Simulation summary

r2SCAN+rVV10 predicts that InNbTe2 in P-6m2, hexagonal has a magnetic moment per atom of 0.00 μB per atom.

r²SCAN predicts that HfFe in Fd-3m, cubic has a magnetic moment per atom of 0.70 μB per atom.

r²SCAN predicts that Zr (zirconium) in R-3m, rhombohedral has a magnetic moment per atom of 0.00 μB per atom.

r2SCAN+D4 gives Lu2Te3 in C2/m a magnetic moment per atom of 0.00 μB per atom.

HSE predicts that Bi2GeO5 in Cmc21, orthorhombic has a magnetic moment per atom of 0.00 μB per atom.

r²SCAN gives Ba2Sr3O(O2)4 in C2, monoclinic a magnetic moment per atom of 0.00 μB per atom.

r²SCAN predicts that MgBe2(PO4)2 in P-31c, trigonal has a magnetic moment per atom of 0.00 μB per atom.

r2SCAN+rVV10 predicts that PbY2Te4 in R-3m has a magnetic moment per atom of 0.00 μB per atom.

r²SCAN gives NaSrCu2ScTiS6 in P21, monoclinic a magnetic moment per atom of 0.00 μB per atom.

r²SCAN gives Ce6SiO12 in R-3, rhombohedral (remark: the magnetic order is undecided) a magnetic moment per atom of 0.21 μB per atom.

r²SCAN predicts that MgPdTeO6 in P312, trigonal has a magnetic moment per atom of 0.00 μB per atom.

r2SCAN+U gives CuFeO3 in Pnma a magnetic moment per atom of 0.00 μB per atom.